{"formula": "Pt5PdZn4", "sg": "P4/mmm", "xc": "GGA-PBEsol", "volume [Å³/atom]": 14.1}
{"formula": "ordered Hf0.5Zr0.5Fe2", "sg": "P-3m1", "case": "constrained to the HfTiFe4 lattice", "xc": "LDA", "density of states within about 0.4 eV of the Fermi level [states/eV per atom]": 1.187, "spin polarisation near the Fermi level [%]": -10.77, "largest spin moment on one atom [μB]": 1.469}
{"formula": "ScHfAu4Si2", "sg": "Amm2", "case": "(001)-plane biaxial strain: -2.4%", "xc": "optB88-vdW", "density of states within about 0.2 eV of the Fermi level [states/eV per atom]": 0.279}
{"formula": "Ta5TiSi8", "sg": "Amm2", "xc": "r²SCAN", "energy of formation [eV/atom]": -0.33}
{"formula": "SnPbGe3Si", "sg": "Cc", "xc": "r²SCAN", "volume [Å³/atom]": 27.0}
{"formula": "Ag5RhPt2", "sg": "P3m1", "xc": "r²SCAN", "volume [Å³/atom]": 16.2}
{"formula": "BaCa2ZnSnSiO8", "sg": "P3", "xc": "GGA-PBEsol", "energy of formation [eV/atom]": -2.48}
{"formula": "W3GaC2", "sg": "P6_3/mmc", "xc": "r²SCAN", "density [g/cm³]": 14.44, "mean distance to the nearest neighbour [Å]": 2.228, "lattice constant a [Å]": 3.067, "lattice constant c [Å]": 18.23, "mean distance from the W site to its first shell of neighbours [Å]": 2.145}
{"formula": "Sr2CdO3", "sg": "I4/mmm", "xc": "r²SCAN", "bulk modulus [GPa]": 101}
{"formula": "Ba2NiFe2O6", "sg": "Cmce", "xc": "r²SCAN", "net moment [μB/atom]": 0.00}
{"formula": "ZrTeBrI", "sg": "R3m", "xc": "HSE06+D3(BJ)", "mean electron mass [m_e]": 0.83}
{"formula": "C6H6Cl6FeO9Ru2", "sg": "P-1", "case": "under 1.5 GPa", "xc": "rVV10", "largest spin moment on one atom [μB]": 3.395}